AgS2Te in Pmn21, No. 31, (010) biaxial strain, ε_∥ = +2%, ε_⊥ = 0 by GGA-PBEsol (remark: doubtful: the average over energy may be far from the value at the Fermi level itself, and can even change the other way) → N(E) within ~0.2 eV of E_F 0.235 states/eV per atom
MoReSe4, sheet, uniaxially strained by +1% along a shortest lattice vector, transverse dimensions unchanged by r²SCAN → N(E) within ~0.2 eV of E_F 0.546 states/eV per atom, ΔE vs. the undeformed cell 0.695 meV/atom, σ_2D (uniaxial, tensile positive) 0.622 N/m
Fe2MnNi5Pt2 in P4mm, No. 99 by AM05 → N(E) within ~0.2 eV of E_F 1.309 states/eV per atom, near-E_F spin polarization -33.34 %, largest on-site spin moment 3.110 Bohr magnetons
Hf2GaN in R-3m, -1.5% uniaxial strain along [11-20], other dimensions held by r²SCAN → N(E) within ~0.2 eV of E_F 0.331 states/eV per atom, ⟨v_F⟩ 5.701 10⁵ m/s, ΔE vs. the undeformed cell 3.646 meV/atom, stress along the uniaxial loading direction (positive for tension) -5.035 GPa
Sr3Mg2Sb4 in C2/m by r²SCAN → N(E) within ~0.2 eV of E_F 0.113 states/eV per atom
β-CoGa, at a pressure of 5 GPa by vdW-DF3-opt2 → N(E) within ~0.2 eV of E_F 0.697 states/eV per atom, ⟨v_F⟩ 2.656 10⁵ m/s
As2CaTl2 in P63/mmc, No. 194 by LAK → N(E) within ~0.2 eV of E_F 0.059 states/eV per atom
La2Pt3RhSi4 in P-4m2, No. 115 by GGA-PBEsol (remark: doubtful) → N(E) within ~0.2 eV of E_F 0.569 states/eV per atom